compound	symmetry	system	theory	remark	e²qQ/h for ¹⁷O [MHz]	asymmetry of the EFG tensor
monoclinic InGaZnO4	P2/m	silver replacing gallium, Ga and Zn ordered in rows, charge +1, spin 1/2, about Cs symmetry, nucleus: O with 1 Ga at 1.86 Å, 1 Ag at 2.00 Å and 1 Zn at 2.02 Å, 3.48 Å from the atom with the most spin, mean of 2 alike	hybrid DFT (HSE06)	the sign means little, as η is near 1	6.92	0.91